the dimer-reconstructed Si(100)-(2×1) surface, each dimer atom capped by one H, after uptake of 2.5 HCl nm⁻² (1.18 nm² cell) was studied in r²SCAN+rVV10 (remark: a rebuilt layer, which a real surface needn't reach; from a provisional projection), where its bond-averaged H-Si ICOHP for added H atoms with Si coordination number 1 equals -6.08 eV and its mean ICOBI per H–Si bond, added H with 1 Si neighbors equals 0.94.